First-principles data

Within r2SCAN+rVV10, a slab model of the orthorhombic Pca21 Hf0.5Zr0.5O2 (010) surface (free-standing, 6 cation layers) (polar axis c, Hf and Zr in alternate planes, 2×1 cell, bare, doped with 1 Si for Hf per 53 Å² cell, dopants in the middle layers) (remark: not checked against measurements) is found to have a Si dopant formation energy with α-cristobalite as the source and m-HfO2 as the sink of 0.780 eV per Si and an unsigned change in vacuum-level step relative to the undoped film of 0.18 eV. a free-standing (100) film of 6 cation layers cut from polar orthorhombic (Pca21) HfO2 (polar axis c, 1×2 cell, bare, doped with 1 Si for Hf per 51 Å² cell, dopants in the middle layers) was studied in one-shot HSE06 on r2SCAN+rVV10 orbitals and geometries (remark: not checked against measurements; includes the doped film's leaving its phase), where its Si dopant formation energy with α-cristobalite as the source and m-HfO2 as the sink equals 0.173 eV per Si.